DFT results

We ran r²SCAN-L on orthorhombic Sc6FeAg2 (Amm2) and found that its density of states N(E) averaged over approximately EF ± 0.2 eV is 1.525 states/eV per atom.
We ran GGA-PBEsol on tetragonal Ni5PbAs (P4/mmm) and found that its density of states N(E) averaged over approximately EF ± 0.2 eV is 0.655 states/eV per atom, its VRH shear modulus G is 44.88 GPa, its Young's modulus E in the Hill approximation is 123.9 GPa, its elastic constant C11 is 230.9 GPa, its elastic constant C12 is 140.4 GPa and its elastic constant C13 is 147.2 GPa.